Simulation summary

Hg4ZnS5 [I-4m2] / PBEsol / softest optical mode frequency at q = 0 (negative if unstable) 20.65 1/cm
monoclinic Au3 Bi2 In2 [C2/m], (001) surface, 5.7 Å slab / optB88-vdW / work function Φ 4.1 eV